Calculated properties

## WAl5 in No. 155
HSE results
formation energy from the elements: -0.17 eV/atom